An O atom (bonded to 2 Ga and 1 Zn; 1.89 Å from the defect) at interstitial H (charge +1; as a hydroxyl; nearest metals Zn at 2.4 Å, Zn at 2.5 Å, Zn at 2.5 Å, In at 2.7 Å and Ga at 2.9 Å) in amorphous InGaZnO4 was studied in DFT-r2SCAN (remark: such values missed their lab check; a learned potential made the glass), where its nuclear quadrupole coupling constant C_Q of ¹⁷O equals 3.57 MHz and its electric field gradient asymmetry parameter equals 0.17.